With CHGNet 0.3.0 (machine-learned potential), we obtain for CsCl-type HgLa (+3% biaxial strain in the (001) plane, other dimensions held) an E<sub>strained</sub> − E<sub>unstrained</sub> of 15.09 meV atom⁻¹ and a mean in-plane stress σ<sub>∥</sub> (positive = tensile) of 2.616 GPa.
Calculations on NiCo<sub>3</sub>Ge<sub>4</sub> (R3, rhombohedral) (-1.6% biaxial strain in the (0001) plane) with PET-OMAD-S (machine-learned potential) yield an E<sub>strained</sub> − E<sub>unstrained</sub> of 5.931 meV atom⁻¹ and a mean in-plane stress σ<sub>∥</sub> (positive = tensile) of -5.025 GPa.
With MACE-MPA-0 (machine-learned potential), we obtain for Sn4S5Se3 (Cm) (-1.6% uniaxial strain along [100]) an E<sub>strained</sub> − E<sub>unstrained</sub> of 1.143 meV atom⁻¹ and a uniaxial tensile stress (negative in compression) of -0.907 GPa.
Calculations on a sheet of MoTe2 (+1.2% biaxial strain in its plane) with Stillinger-Weber (force field) yield an E<sub>strained</sub> − E<sub>unstrained</sub> of 3.358 meV atom⁻¹ and a mean normal membrane stress (tension positive) of 1.199 N/m.
With MACE-MPA-0 (machine-learned potential), we obtain for Ni<sub>2</sub>FeMn (Pmm2, orthorhombic) (-3.6% uniaxial strain along [100]) an E<sub>strained</sub> − E<sub>unstrained</sub> of 10.39 meV atom⁻¹ and a uniaxial tensile stress (negative in compression) of -8.282 GPa.
With SevenNet-0 (machine-learned potential), we obtain for Co2GeSi (P21) (+1% biaxial strain in the (001) plane) an E<sub>strained</sub> − E<sub>unstrained</sub> of 1.654 meV atom⁻¹ and a mean in-plane stress σ<sub>∥</sub> (positive = tensile) of 2.213 GPa.
With GGA-PBEsol, we obtain for NbO<sub>2</sub> (I4<sub>1</sub>/a, tetragonal) (-0.8% uniaxial strain along [001]) an E<sub>strained</sub> − E<sub>unstrained</sub> of 0.698 meV atom⁻¹ and a uniaxial tensile stress (negative in compression) of -2.300 GPa.
With SevenNet-0 (machine-learned potential), we obtain for B2 AuZn (Pm-3m) (-1.2% biaxial strain in the (001) plane) an E<sub>strained</sub> − E<sub>unstrained</sub> of -0.269 meV atom⁻¹ and a mean in-plane stress σ<sub>∥</sub> (positive = tensile) of 0.210 GPa.
With rigid-ion Morse (force field), we obtain for Zn<sub>7</sub>MgO<sub>8</sub> (Pm, monoclinic) (-0.8% uniaxial strain along [010]) an E<sub>strained</sub> − E<sub>unstrained</sub> of 0.243 meV atom⁻¹ and a uniaxial tensile stress (negative in compression) of -0.849 GPa.
With GFN1-xTB (tight binding), we obtain for AlGa<sub>3</sub>P<sub>3</sub>As (Cm, monoclinic) (+3% biaxial strain in the (010) plane, other dimensions held) an E<sub>strained</sub> − E<sub>unstrained</sub> of 18.68 meV atom⁻¹ and a mean in-plane stress σ<sub>∥</sub> (positive = tensile) of 4.162 GPa.
With MACE-MPA-0 (machine-learned potential), we obtain for AgTe3 (Im-3m) (+1.5% uniaxial strain along [111], other dimensions held) an E<sub>strained</sub> − E<sub>unstrained</sub> of 1.236 meV atom⁻¹ and a uniaxial tensile stress (negative in compression) of 0.903 GPa.
With PET-OMat-S (machine-learned potential), we obtain for Ga<sub>2</sub>Ag<sub>3</sub>Fe<sub>3</sub> (Pmmm, orthorhombic) (+1.12% shear strain between [010] and [001]) an E<sub>strained</sub> − E<sub>unstrained</sub> of 0.314 meV atom⁻¹ and a shear stress of 0.592 GPa.
With GGA-PBEsol, we obtain for Sn3C2Ge (I-4m2) (+1% uniaxial strain along [110]) an E<sub>strained</sub> − E<sub>unstrained</sub> of 0.488 meV atom⁻¹ and a uniaxial tensile stress (negative in compression) of 1.023 GPa.
Calculations on CdAg<sub>2</sub> (Immm, orthorhombic) (+2.4% biaxial strain in the (001) plane) with GGA-PBE (remark: doubtful) yield an E<sub>strained</sub> − E<sub>unstrained</sub> of 6.833 meV atom⁻¹.
With PET-OMat-S+D3(BJ) (machine-learned potential), we obtain for Ge<sub>5</sub>SiN<sub>8</sub> (R-3m, rhombohedral) (+3% biaxial strain in the (0001) plane, other dimensions held) an E<sub>strained</sub> − E<sub>unstrained</sub> of 30.51 meV atom⁻¹ and a mean in-plane stress σ<sub>∥</sub> (positive = tensile) of 15.56 GPa.
Calculations on Ge2Bi2Te5 (R3m) (+1.5% biaxial strain in the (0001) plane) with rev-vdW-DF2 yield an E<sub>strained</sub> − E<sub>unstrained</sub> of 2.719 meV atom⁻¹ and a mean in-plane stress σ<sub>∥</sub> (positive = tensile) of 1.014 GPa.
With MACE-MPA-0+D3(BJ) (machine-learned potential), we obtain for 3R-WS<sub>2</sub> (R3m, rhombohedral) (+2% uniaxial strain along [0001], other dimensions held) an E<sub>strained</sub> − E<sub>unstrained</sub> of 0.948 meV atom⁻¹ and a uniaxial tensile stress (negative in compression) of 0.841 GPa.
Calculations on AlH3 (R-3c) (-2.25% biaxial strain in the (10-10) plane) with r2SCAN meta-GGA yield an E<sub>strained</sub> − E<sub>unstrained</sub> of 3.532 meV atom⁻¹ and a mean in-plane stress σ<sub>∥</sub> (positive = tensile) of -3.024 GPa.
With GGA-PBE, we obtain for alpha-Ta<sub>2</sub>C (+2.4% biaxial strain in the (0001) plane, other dimensions held) (remark: doubtful: it includes the strain energy of another functional's geometry) an E<sub>strained</sub> − E<sub>unstrained</sub> of 4.794 meV atom⁻¹.
With GGA-PBE, we obtain for NiRuSi<sub>2</sub> (P2<sub>1</sub>, monoclinic) (+1.6% biaxial strain in the (100) plane, other dimensions held) an E<sub>strained</sub> − E<sub>unstrained</sub> of 8.995 meV atom⁻¹ and a mean in-plane stress σ<sub>∥</sub> (positive = tensile) of 6.982 GPa.
With PET-MAD-S 1.6 (machine-learned potential), we obtain for AuPd (R-3m, rhombohedral) (+0.5% biaxial strain in the (0001) plane) an E<sub>strained</sub> − E<sub>unstrained</sub> of 0.450 meV atom⁻¹ and a mean in-plane stress σ<sub>∥</sub> (positive = tensile) of 0.882 GPa.
With PET-OMAD-S (machine-learned potential), we obtain for HfZr2CN2 (P3m1) (+2.4% uniaxial strain along [0001]) an E<sub>strained</sub> − E<sub>unstrained</sub> of 6.059 meV atom⁻¹ and a uniaxial tensile stress (negative in compression) of 6.944 GPa.
With GGA-PBEsol, we obtain for Al<sub>2</sub>GaSb<sub>3</sub> (Imm2, orthorhombic) (+2.25% uniaxial strain along [010]) an E<sub>strained</sub> − E<sub>unstrained</sub> of 3.400 meV atom⁻¹, a uniaxial tensile stress (negative in compression) of 1.670 GPa and a hole effective mass m<sub>h</sub>* harmonically averaged over directions of 0.127 mₑ.
Calculations on fluorite-type Sn<sub>2</sub>Pt (-2.4% biaxial strain in the (001) plane, other dimensions held) with PET-OMat-S (machine-learned potential) yield an E<sub>strained</sub> − E<sub>unstrained</sub> of 17.34 meV atom⁻¹ and a mean in-plane stress σ<sub>∥</sub> (positive = tensile) of -5.264 GPa.